- the reaction Rh(PF3)3* → Rh(PF3)2* + PF3* on Si-terminated MnP-type RhSi(011) (axes b < a < c): rev-vdW-DF2 rhodium-phosphorus distance in the activated complex (bond being broken) 3.50 Å, magnitude of the imaginary vibrational wavenumber at the saddle point, slab kept rigid 37 cm^-1, q_Bader(ads) at the TS -0.41 e, ΔE_ZPE‡ for the forward reaction -0.02 eV
- RhH(PF3)4* dissociation into RhH(PF3)3* and PF3* on the Al/Rh-terminated RhAl(110) surface: rev-vdW-DF2 rhodium-phosphorus distance in the activated complex (bond being broken) 3.06 Å, magnitude of the imaginary vibrational wavenumber at the saddle point, slab kept rigid 69 cm^-1, q_Bader(ads) at the TS -0.32 e, ΔE_ZPE‡ for the forward reaction -0.08 eV